Calculated properties

Within r²SCAN+rVV10, the band of the Mo-O stretch of O bonded to Mo (one mode per cell) at the reacting site after the step O-MoOCl3* + H2O → O-MoOCl2(OH)* + HCl (earlier: MoOCl4 binds at O-H and loses Cl as HCl) on (101)-oriented alpha-cristobalite SiO2 with 4.9 Q3 Si-OH surface sites per nm² (1.6 nm² cell) (remark: such values missed their lab check in r2SCAN+rVV10; the product may have lower forms) is found to have a ν̃_harm of 1059 cm-1 and a harmonic wavenumber ν̃ of the deuterated analogue (D instead of H) of 1056 cm-1.